DFT results

1. Fe4PdPt3 (P4/mmm), neutral hydrogen interstitial, periodic cell with 32 atoms: MS-PBEl density of states within about 0.4 eV of the Fermi energy 0.627 states/eV per atom, spin polarization P close to the Fermi level -48.30 %, net spin magnetisation per cell 55.07 μB, largest local magnetic moment (spin contribution) 3.153 μB
2. PdTa2 (P4/nmm), neutral boron interstitial, periodic cell with 24 atoms: r²SCAN maximum atomic displacement in the host lattice 0.222 Å
3. BiHfSbZr (P-3m1), substitutional tin impurity at the antimony site (next to 6 Zr), 1 of 8 replaced: r²SCAN density of states within about 0.4 eV of the Fermi energy 0.404 states/eV per atom
4. Tl2ZnSnSe4 (I-42m): HSE calculated smallest valence-to-conduction band gap at the same k-point 1.118 eV
5. GaMgPd2Sr (100) (I-4m2), 6.3 Å thin film: r²SCAN average nearest-neighbor distance 2.674 Å, slab thickness d between the centres of the outermost atoms 4.431 Å, shortest interatomic contact 2.513 Å
6. CuGeSr (11-20) (P6_3/mmc), 4.1 Å thin film: r²SCAN surface energy per unit area 0.97 J m⁻²
7. AgSn5 (Cmmm), (010) surface, 22.0 Å film: r²SCAN work function 4.24 eV
8. GeO3Sn (P2_1/c), 2D sheet, layer count 2: rVV10 electron affinity 4.23 eV
9. In3AlAs4 (R-3m), neutral As vacancy (next to 3 Al and 3 In), 32-atom cell: GGA-PBEsol (remark: doubtful) density of states within about 0.4 eV of the Fermi energy 0.406 states/eV per atom
10. C6Ta2TiW3 (P4mm), substitutional vanadium impurity at the tantalum site (site 2 of 2), 1 of 8 replaced: SOGGA density of states within about 0.4 eV of the Fermi energy 0.413 states/eV per atom
11. F6K2NaZn (Fm-3m): PET-MAD-S 1.6 (machine-learned potential) Hill-averaged shear modulus G_H 24.17 GPa, Hill-averaged Young's modulus 62.20 GPa, stiffness matrix element C11 92.53 GPa, stiffness matrix element C12 26.70 GPa, stiffness matrix element C44 19.62 GPa, Hill-averaged Poisson ratio 0.287
12. Mg6IrPd2 (P-3m1), (10-10) surface, 7.9 Å film: r²SCAN average nearest-neighbor distance 2.629 Å, slab thickness d between the centres of the outermost atoms 7.282 Å, shortest interatomic contact 2.502 Å
13. Ca2HgI4 (R-3m), neutral calcium vacancy, periodic cell with 28 atoms: DSH (remark: doubtful) calculated maximum gap around the Fermi energy 2.569 eV
14. Al2Cr2V3 (R-3m): MACE-MPA-0 (machine-learned potential) ΔE_f -0.12 eV atom⁻¹
15. Au3In3Pd2 (P31m): r²SCAN unit cell dimension a 7.238 Å, lattice parameter c 3.247 Å
16. N3Nb2Zr (R32): N12 density of states within about 0.4 eV of the Fermi energy 0.348 states/eV per atom